Relaxed structures from a DFT study of the aqueous cleavage of the Ge-O bond of Ge(OH)3-OH by acid hydrolysis with H3O⁺; 3 further explicit waters

They can include metastable forms and fragments. Learned potentials proposed many of the starting structures.

The reactants' complex (1 Ge, 13 H and 8 O atoms, charge +1, singlet), relaxed in B3LYP-D4 in a continuum of water:
22
pbc="F F F"
O -0.996 -0.578 -1.77
Ge 0.786 -0.448 -1.736
O 1.522 -0.917 -3.278
O 1.591 -1.487 -0.576
O 1.109 1.253 -1.307
O -2.493 0.47 0.254
O -0.754 0.484 2.112
O 0.33 -1.892 1.846
O 1.136 1.989 1.322
H -1.315 -1.432 -2.106
H 1.208 -0.38 -4.024
H 1.111 -1.603 0.28
H -1.481 0.516 1.375
H -1.998 0.117 -0.526
H -2.795 1.355 -0.003
H 0.635 1.887 -1.871
H -0.358 -0.444 2.077
H 0.001 1.133 1.823
H 0.961 -2.135 2.545
H -0.311 -2.622 1.814
H 0.943 2.937 1.398
H 1.166 1.797 0.352

The products' complex (1 Ge, 13 H and 8 O atoms, charge +1, singlet), relaxed in B3LYP-D4 in a continuum of water:
22
pbc="F F F"
O 0.315 0.29 -2.101
Ge 0.546 -1.309 -1.41
O 1.837 -1.383 -0.181
O -0.833 -1.877 -0.414
O -2.264 1.794 0.691
O 0.814 -2.334 -2.824
O -1.317 -0.353 1.661
O 0.301 2.187 -0.143
O 1.15 0.397 1.806
H 0.318 1.007 -1.413
H 2.715 -1.186 -0.55
H -1.629 -2.067 -0.939
H -1.415 2.107 0.291
H -1.786 0.493 1.28
H -2.87 1.651 -0.054
H 0.93 -3.271 -2.596
H -0.359 -0.061 1.861
H -1.217 -0.992 0.884
H 0.744 1.741 0.614
H 0.781 3.017 -0.292
H 1.565 -0.272 1.21
H 1.676 0.42 2.621

The products' complex (1 Ge, 13 H and 8 O atoms, charge +1, singlet), relaxed in B3LYP-D4 in a continuum of water:
22
pbc="F F F"
O 0.74 0.522 -2.02
Ge 0.234 -1.105 -1.587
O 1.263 -1.656 -0.241
O -1.444 -1.251 -1.009
O -0.237 1.321 1.852
O 0.371 -2.158 -3.005
O -2.063 -0.421 1.519
O -0.222 2.58 -0.452
O 1.969 0.065 1.748
H 0.386 1.235 -1.434
H 1.095 -2.575 0.026
H -2.108 -1.032 -1.685
H 0.669 0.818 1.862
H -0.981 0.607 1.759
H -0.252 1.861 0.999
H 1.224 -2.066 -3.462
H -1.985 -1.177 2.122
H -1.882 -0.78 0.616
H 0.355 3.362 -0.483
H -1.095 2.893 -0.745
H 2.185 -0.424 2.557
H 1.78 -0.62 1.06

An intermediate (1 Ge, 13 H and 8 O atoms, charge +1, singlet), relaxed in B3LYP-D4 in a continuum of water:
22
pbc="F F F"
O -0.84 0.93 1.12
Ge 0.261 1.26 -0.237
O 0.632 2.932 -0.687
O 1.116 -0.069 -1.084
O -1.237 1.067 -1.607
O 1.646 -0.987 2.292
O -2.128 -1.327 -1.217
O 0.114 -2.238 0.293
O 1.678 1.287 1.126
H -1.739 0.715 0.824
H 0.154 3.22 -1.482
H 0.81 -0.172 -2.001
H -1.671 0.142 -1.507
H 1.203 -0.953 3.155
H -1.947 1.73 -1.555
H 1.058 -1.531 1.715
H -2.956 -1.351 -0.712
H -1.452 -1.735 -0.627
H 0.404 -3.135 0.065
H 0.613 -1.636 -0.305
H 1.71 0.393 1.647
H 2.572 1.458 0.783

An intermediate (1 Ge, 13 H and 8 O atoms, charge +1, singlet), relaxed in B3LYP-D4 in a continuum of water:
22
pbc="F F F"
O -1.262 -0.959 1.115
Ge -0.266 -1.294 -0.342
O -0.683 -2.739 -1.305
O 1.422 -0.747 -0.317
O 0.572 -2.931 0.968
O -1.006 1.642 1.962
O -0.504 2.332 -0.44
O 2.053 1.979 -0.835
O -0.981 0.035 -1.404
H -1.105 -1.621 1.808
H -1.105 -2.479 -2.14
H 1.544 0.187 -0.595
H 1.445 -2.708 1.334
H -1.158 0.683 1.769
H 0.693 -3.768 0.491
H 2.7 2.31 -0.19
H -0.774 1.441 -0.894
H -0.702 2.161 0.561
H 0.5 2.347 -0.548
H 2.385 2.259 -1.704
H -1.847 1.978 2.31
H -1.921 -0.107 -1.603
